We ran PET-OMat-S (machine-learned potential) on Ti₄Mn₃Fe [P4/mmm, tetragonal] and found that its atomic volume is 13.2 A^3/atom.
We ran MACE-MPA-0 (machine-learned potential) on Ti2Co3Al [P4/mmm] (-2.25% biaxial strain in the (001) plane) and found that its atomic volume is 12.5 A^3/atom.